crystal & space group & case & theory & result & experimental value \\
\hline
cubic LuScAl$_{2}$O$_{6}$ & No. 225 & - & GGA-PBEsol & theoretical density 6.446 g cm⁻³; average distance from each atom to its closest neighbor 1.963 Å; a-axis length 7.250 Å; mean distance between the scandium site and the 12 closest atoms 2.563 Å & - \\
orthorhombic WRuIrCo & No. 47 & - & GGA-PBEsol & theoretical density 16.83 g cm⁻³; average distance from each atom to its closest neighbor 2.633 Å; a-axis length 3.711 Å; lattice parameter b 3.735 Å; cell length c 3.816 Å; mean distance between the tungsten site and the 12 closest atoms 2.655 Å & - \\
tetragonal perovskite PTO & - & - & GGA-PBE & theoretical density 7.162 g cm⁻³; average distance from each atom to its closest neighbor 1.993 Å; a-axis length 3.842 Å; cell length c 4.760 Å; mean distance between the lead site and the 12 closest atoms 2.930 Å & density 7.9 g/cm³ (single crystal), a = 3.904, c = 4.152 Å (tetragonal perovskite, 300 K) \\
cubic AlSbO$_{3}$ & No. 221 & - & GGA-PBE & theoretical density 6.175 g cm⁻³; average distance from each atom to its closest neighbor 2.033 Å; a-axis length 3.754 Å; mean distance between the antimony site and the 12 closest atoms 2.655 Å & - \\
hexagonal TiBi & No. 194 & - & GGA-PBEsol & theoretical density 9.225 g cm⁻³; average distance from each atom to its closest neighbor 2.853 Å; a-axis length 4.146 Å; cell length c 6.211 Å; mean distance between the titanium site and the 8 closest atoms 2.916 Å & - \\
cubic BST50 & No. 225 & (001)-plane biaxial strain: +3% & DFT-LDA & theoretical density 5.555 g cm⁻³; average distance from each atom to its closest neighbor 2.130 Å; shortest center-to-vertex distance in the Ti coordination polyhedron 1.921 Å; maximum first-shell Ti–neighbour separation r$_{max}$ 2.013 Å; lattice strain Δd/d$_{0}$ of the (001) planes -1.737 % & - \\
Sn2SSe2Te & P3m1 & - & PBE+D3(BJ) & theoretical density 5.942 g cm⁻³; average distance from each atom to its closest neighbor 2.773 Å; a-axis length 3.824 Å; cell length c 12.25 Å; mean distance between the tin site and the 6 closest atoms 2.915 Å & - \\
cubic Rh$_{4}$Ti$_{3}$Al & No. 229 & - & GGA-PBEsol & theoretical density 8.486 g cm⁻³; average distance from each atom to its closest neighbor 2.645 Å; a-axis length 6.108 Å; mean distance between the rhodium site and the 8 closest atoms 2.645 Å & - \\
trigonal ordered InTe0.25Se0.25S0.5 & No. 156 & P3m1 ordered phase, 0% dissimilar pairs & PBE+D3(BJ) & theoretical density 5.188 g cm⁻³; average distance from each atom to its closest neighbor 2.649 Å; a-axis length 4.033 Å; cell length c 33.17 Å & - \\
monoclinic YSc$_{3}$AlN$_{5}$ & No. 8 & - & GGA-PBEsol & theoretical density 4.701 g cm⁻³; average distance from each atom to its closest neighbor 2.166 Å; a-axis length 10.52 Å; lattice parameter b 3.177 Å; cell length c 7.781 Å; conventional-cell β 119.3 degrees & - \\
monoclinic TiNbCo$_{2}$Si$_{2}$ & No. 11 & - & GGA-PBE & theoretical density 6.590 g cm⁻³; average distance from each atom to its closest neighbor 2.396 Å; a-axis length 6.189 Å; lattice parameter b 3.677 Å; cell length c 6.971 Å; conventional-cell β 90.00 degrees & - \\
hexagonal Ag$_{4}$MgGe & No. 187 & - & GGA-PBE & theoretical density 8.069 g cm⁻³; average distance from each atom to its closest neighbor 2.742 Å; a-axis length 4.672 Å; cell length c 5.752 Å; average distance from the Ag site to the atoms in its nearest-neighbour shell 2.985 Å & - \\
NaAgS & Pnma & at 4 GPa & GGA-PBE & theoretical density 4.930 g cm⁻³; average distance from each atom to its closest neighbor 2.643 Å; shortest center-to-vertex distance in the Na coordination polyhedron 2.802 Å; maximum first-shell Na–neighbour separation r$_{max}$ 3.153 Å; relative volume change -24.74 % & - \\
orthorhombic HfSiW$_{2}$O$_{10}$ & No. 25 & - & GGA-PBEsol & theoretical density 7.050 g cm⁻³; average distance from each atom to its closest neighbor 1.816 Å; a-axis length 3.707 Å; lattice parameter b 7.330 Å; cell length c 6.365 Å; mean distance between the silicon site and the 4 closest atoms 1.778 Å & - \\
Mg8Se2Te3S3 & Pm & - & GGA-PBE & theoretical density 3.092 g cm⁻³; average distance from each atom to its closest neighbor 2.569 Å; a-axis length 7.416 Å; lattice parameter b 4.300 Å; cell length c 14.24 Å; conventional-cell β 100.5 degrees & - \\
beta-LiPb & No. 221 & -3.6% strain applied along the [110] axis & GGA-PBEsol & theoretical density 8.391 g cm⁻³; average distance from each atom to its closest neighbor 2.971 Å; shortest center-to-vertex distance in the Li coordination polyhedron 2.971 Å; maximum first-shell Li–neighbour separation r$_{max}$ 3.069 Å; average transverse strain 1.062 % & - \\
Al7GaP4As4 & Pmm2 & - & GGA-PBE & theoretical density 3.194 g cm⁻³; average distance from each atom to its closest neighbor 2.417 Å; a-axis length 7.944 Å; lattice parameter b 7.945 Å; cell length c 5.619 Å; mean distance between the aluminum site and the 4 closest atoms 2.432 Å & - \\
monoclinic Pb$_{2}$Zn$_{2}$SSe$_{3}$ & No. 6 & - & r2SCAN meta-GGA & theoretical density 6.365 g cm⁻³; average distance from each atom to its closest neighbor 2.518 Å; a-axis length 7.036 Å; lattice parameter b 4.073 Å; cell length c 7.775 Å; conventional-cell β 107.6 degrees & - \\
hexagonal AgCuGa$_{2}$O$_{4}$ & No. 187 & - & GGA-PBEsol & theoretical density 6.816 g cm⁻³; average distance from each atom to its closest neighbor 1.948 Å; a-axis length 2.978 Å; cell length c 11.89 Å; mean distance between the silver site and the 2 closest atoms 2.084 Å & - \\
rhombohedral Ag$_{2}$Sb$_{2}$O$_{3}$Se$_{3}$ & No. 146 & pressurized to 4 GPa & GGA-PBE & theoretical density 6.344 g cm⁻³; average distance from each atom to its closest neighbor 2.348 Å; mean distance between the antimony site and the 3 closest atoms 2.016 Å & - \\
Sc5GaN6 & P-6m2 & - & GGA-PBEsol & theoretical density 4.093 g cm⁻³; average distance from each atom to its closest neighbor 2.108 Å; a-axis length 3.652 Å; cell length c 13.30 Å; mean distance between the scandium site and the 4 closest atoms 2.131 Å & - \\
tetragonal CsKAgSbCl$_{6}$ & No. 129 & - & GGA-PBEsol & theoretical density 3.513 g cm⁻³; average distance from each atom to its closest neighbor 2.820 Å; a-axis length 7.436 Å; cell length c 10.50 Å; mean distance between the antimony site and the 6 closest atoms 2.631 Å & - \\
monoclinic AlB$_{4}$P$_{5}$ & No. 8 & - & GGA-PBEsol & theoretical density 2.860 g cm⁻³; average distance from each atom to its closest neighbor 2.003 Å; a-axis length 11.02 Å; lattice parameter b 3.298 Å; cell length c 8.201 Å; conventional-cell β 118.7 degrees & - \\
rhombohedral ordered In$_{0.5}$Sc$_{0.5}$N & No. 160 & - & GGA-PBEsol & theoretical density 5.283 g cm⁻³; average distance from each atom to its closest neighbor 2.101 Å & - \\